First-principles data

* Mo(110)-(2×1)-O (θ = 1/2, 3-fold hollow sites), Si atom (in C6H15O3Si; bonded to 3 O, and to O of the surface) of reacted Si(OEt)4 (split into C6H15O3Si (on Mo and O) and C2H5O (on Mo)), coverage = 0.89/nm2: r2SCAN ΔSCF on r2SCAN+rVV10 geometries (remark: its lab check passed, but had no case like this; other products may be lower) Si 2p3/2 binding energy (referenced to the Fermi level, calibrated to one measured line) 102.55 eV
* a-SiO2 (4.1 OH/nm²), Si atom (in C2H6Si; bonded to 2 C, and to 2 O of the surface) of the adsorbed product of the step O-H* + O-SiMe2(NMe2)* → (O)2SiMe2* + HNMe2 (earlier: SiMe2(NMe2)2 binds at O-H and loses NMe2 as HNMe2), coverage = 0.69/nm2: PBEsol ΔSCF on r2SCAN+rVV10 geometries (remark: its lab check passed, but had no case like this; one small patch, and a learned potential made the glass; the surface is metastable, as it has a lower form; the product may have lower forms) Si 2p3/2 core-electron binding energy (CEBE) from the adsorbate-free substrate's vacuum level on a scale anchored to one measured line 107.54 eV, Si 2p3/2 binding energy shift relative to the substrate peak -1.05 eV
* bare TiSi2 (001) substrate (C54 phase), surface Si atom (bonded to 3 Si and 4 Ti, and to O of the adsorbate; level with the adsorbate-free surface's top heavy atom) beside intact adsorbed CF3COOH, coverage = 0.64/nm2: RPBE ΔSCF on r2SCAN+rVV10 geometries (remark: its lab check passed, but had no case like this; the thin slab distorts; the surface is metastable, as it has a lower form) Si 2p3/2 binding energy (referenced to the Fermi level, calibrated to one measured line) 99.87 eV, Si 2p3/2 binding energy shift relative to the substrate peak 0.79 eV
* pristine β-Si3N4(0001), surface Si atom (bonded to 3 N, and to C of the adsorbate; 0.2 Å below the adsorbate-free surface's top heavy atom; one of 2 alike) beside reacted ZnEt2 (split into C2H5Zn (on N and Si) and C2H5 (on Si)), coverage = 0.67/nm2: HSE06 ΔSCF on r2SCAN+rVV10 geometries (remark: its lab check passed, but had no case like this; the surface is metastable, as it has a lower form; other products may be lower) Si 2p3/2 core-electron binding energy (CEBE) from the adsorbate-free substrate's vacuum level on a scale anchored to one measured line 106.11 eV, Si 2p3/2 binding energy shift relative to the substrate peak -0.70 eV
* CoSi2(111) (bare, Si-Co-Si termination), surface Si atom (bonded to 3 Co and 2 Si, and to O of the adsorbate; level with the adsorbate-free surface's top heavy atom) beside intact adsorbed N2O, coverage = 0.91/nm2: PBEsol ΔSCF on r2SCAN+rVV10 geometries (remark: its lab check passed, but had no case like this; at best metastable, as a reacted form is lower) Si 2p3/2 binding energy (referenced to the Fermi level, calibrated to one measured line) 99.66 eV, Si 2p3/2 binding energy shift relative to the substrate peak 0.08 eV
* clean NiSi(010) (Pnma setting, b the shortest axis), surface Si atom (bonded to 4 Ni and Si, and to F and W of the adsorbate; 0.2 Å above the adsorbate-free surface's top heavy atom) beside intact adsorbed WF6, coverage = 0.89/nm2: r2SCAN ΔSCF on r2SCAN+rVV10 geometries (remark: its lab check passed, but had no case like this; the thin slab distorts; the surface is metastable, as it has a lower form; partly dissociated, with a bond stretched by over 18%; at best metastable, as a reacted form is lower) Si 2p3/2 binding energy (referenced to the Fermi level, calibrated to one measured line) 99.91 eV, Si 2p3/2 binding energy shift relative to the substrate peak 0.34 eV, ΔBE_initial(Si 2p3/2) vs. substrate peak 0.30 eV, final-state component of the Si 2p3/2 CLS (referenced to the substrate line) 0.04 eV
* Si(100)-(2×1) with two F atoms per dimer, one at each end, surface Si atom (bonded to 2 F and 2 Si; 1.5 Å below the adsorbate-free surface's top heavy atom) beside intact adsorbed MoO2Cl2, coverage = 0.85/nm2: HSE06 ΔSCF on r2SCAN+rVV10 geometries (remark: its lab check passed, but had no case like this; a bond of the surface opens) Si 2p3/2 core-electron binding energy (CEBE) from the adsorbate-free substrate's vacuum level on a scale anchored to one measured line 107.92 eV, Si 2p3/2 binding energy shift relative to the substrate peak 2.20 eV
* hydroxyl-covered (0001) face of alpha-Al2O3 bearing 15.3 bridged OH groups per square nanometre, Si atom (in C2H6Si; bonded to 2 C, and to 2 O of the surface) of the adsorbed product of the step O-H* + O-SiMe2(NMe2)* → (O)2SiMe2* + HNMe2 (earlier: SiMe2(NMe2)2 binds at O-H and loses NMe2 as HNMe2), coverage = 0.73/nm2: r2SCAN ΔSCF on r2SCAN+rVV10 geometries (remark: its lab check passed, but had no case like this; the product may have lower forms) Si 2p3/2 core-electron binding energy (CEBE) from the adsorbate-free substrate's vacuum level on a scale anchored to one measured line 105.19 eV
* uncovered (0001) face of ruthenium, Si atom (in BrSi; bonded to Br, and to 3 Ru of the surface) of reacted SiBr4 (split into BrSi (on Ru) and 3 × Br (on Ru)), coverage = 0.99/nm2: RPBE ΔSCF on r2SCAN+rVV10 geometries (remark: its lab check passed, but had no case like this; other products may be lower) Si 2p3/2 binding energy (referenced to the Fermi level, calibrated to one measured line) 99.30 eV
* clean AlN(10-10) slab, Si atom (bonded to H and 3 N) of intact adsorbed SiH(NMe2)3, coverage = 1.08/nm2: HSE06 ΔSCF on r2SCAN+rVV10 geometries (remark: its lab check passed, but had no case like this; at best metastable, as a reacted form is lower) Si 2p3/2 core-electron binding energy (CEBE) from the adsorbate-free substrate's vacuum level on a scale anchored to one measured line 107.66 eV
* HfO2(-111) (monoclinic, hydroxylated, 2.3 terminal OH nm⁻² + 2.3 bridging OH nm⁻²), Si atom (bonded to 3 O and C, and to O of the surface) of intact adsorbed (3-aminopropyl)triethoxysilane, coverage = 0.76/nm2: r2SCAN ΔSCF on r2SCAN+rVV10 geometries (remark: its lab check passed, but had no case like this; partly dissociated, with a bond stretched by over 18%; a bond of the surface opens) Si 2p3/2 core-electron binding energy (CEBE) from the adsorbate-free substrate's vacuum level on a scale anchored to one measured line 106.70 eV
* Si0.5Ge0.5(100)-(2×1) slab whose dimer atoms each carry one H, Si atom (in ClH2Si; bonded to 2 H and Cl, and to Si of the surface) of the adsorbed product of the step Si-H* + SiH2Cl2 → Si-SiH2Cl* + HCl, coverage = 0.82/nm2: PBEsol ΔSCF on r2SCAN+rVV10 geometries (remark: its lab check passed, but had no case like this; one random arrangement of the alloy; the product may have lower forms) Si 2p3/2 core-electron binding energy (CEBE) from the adsorbate-free substrate's vacuum level on a scale anchored to one measured line 105.50 eV, Si 2p3/2 binding energy shift relative to the substrate peak 1.41 eV
* uncovered (111) face of copper, Si atom (bonded to 3 H, and to 2 Cu of the surface) of intact adsorbed Si2H6, coverage = 1.14/nm2: PBEsol ΔSCF on r2SCAN+rVV10 geometries (remark: its lab check passed, but had no case like this; partly dissociated, with a bond stretched by over 18%; at best metastable, as a reacted form is lower) Si 2p3/2 binding energy (referenced to the Fermi level, calibrated to one measured line) 99.84 eV
* uncovered (111) face of rhodium, Si atom (in ClSi; bonded to Cl, and to 3 Rh of the surface) of reacted SiH3Cl (split into ClSi (on Rh) and 3 × H (on Rh)), coverage = 1.01/nm2: RPBE ΔSCF on r2SCAN+rVV10 geometries (remark: its lab check passed, but had no case like this; other products may be lower) Si 2p3/2 binding energy (referenced to the Fermi level, calibrated to one measured line) 99.73 eV
* gaseous silylene (SiH2), Si atom (bonded to 2 H), free gas-phase molecule: RPBE ΔSCF on r2SCAN+rVV10 geometries Si 2p3/2 BE (vs. E_vac, one-point calibration to experiment) 108.30 eV, ΔBE(Si 2p3/2) vs. gas-phase SiH4 (reference Si bonded to 4 H) 1.20 eV
* gaseous trisilane (Si3H8), Si atom (bonded to 3 H and Si; one of 2 alike), isolated molecule: RPBE ΔSCF on r2SCAN+rVV10 geometries Si 2p3/2 BE (vs. E_vac, one-point calibration to experiment) 106.43 eV, ΔBE(Si 2p3/2) vs. gas-phase SiH4 (reference Si bonded to 4 H) -0.67 eV